First-principles data

1. La3Cu2Sn2 (space group Immm, No. 71): PBEsol net magnetization 0.1 μB/atom